With r2SCAN, we obtain for Pd substituting for Zn (Pd(Zn)) in zinc blende ZnS (F4̄3m, #216) a nearest-neighbour distance dNN of Pd (neighbour: S), charge +1 of 2.38 Å, a displacement of Pd from the lattice site in charge state +1 of 0.05 Å, a nearest-neighbour distance dNN of Pd (neighbour: S), charge 0 of 2.39 Å, a displacement of Pd from the lattice site in charge state 0 of 0.19 Å, a nearest-neighbour distance dNN of Pd (neighbour: S), charge -1 of 2.40 Å and a displacement of Pd from the lattice site in charge state -1 of 0.04 Å.